With r2SCAN, we obtain for a vacancy of Si next to interstitial H in zinc-blende SiGe [F-43m] (an ordered alloy, charge -3) (remark: such values missed their lab check; one k-point can split like atoms by about 0.3 eV) an initial-state Ge 2p core-level binding energy shift relative to the pristine crystal for an atom 2.0 Å from the defect center of -1.04 eV, an initial-state Ge 2p core-level binding energy shift relative to the pristine crystal for an atom 2.2 Å from the defect center of -1.38 eV and an initial-state Ge 2p core-level shift (CLS) in binding energy vs. pristine bulk, mean over 2 atoms 2.3 Å from the defect centre of -1.48 eV.

With r2SCAN, we obtain for interstitial F in diamond-cubic Ge [Fd-3m] (at the measured lattice, charge +1) (remark: such values missed their lab check; one k-point can split like atoms by about 0.3 eV) an initial-state Ge 2p core-level shift (CLS) in binding energy vs. pristine bulk, mean over 2 atoms 1.9 Å from the defect centre of 0.85 eV, an initial-state Ge 2p core-level shift (CLS) in binding energy vs. pristine bulk, mean over 2 atoms 3.1 Å from the defect centre of 0.17 eV, an initial-state Ge 2p core-level binding energy shift relative to the pristine crystal for an atom 3.2 Å from the defect center of 0.18 eV, an initial-state Ge 2p core-level binding energy shift relative to the pristine crystal for an atom 3.3 Å from the defect center of 0.19 eV, an initial-state Ge 2p core-level shift (CLS) in binding energy vs. pristine bulk, mean over 2 atoms 3.4 Å from the defect centre of 0.22 eV and an initial-state Ge 2p core-level shift (CLS) in binding energy vs. pristine bulk, mean over 2 atoms 3.9 Å from the defect centre of 0.27 eV.